Compound  Space group  Case  Theory  ⟨d(O–Ca)⟩ over 4 Ca neighbors of the defect O [Å]
calcium fluoride  Fm-3m  oxygen on the fluorine site (OF), q = -1, point group T_d  PBEsol at r²SCAN's lattice  2.208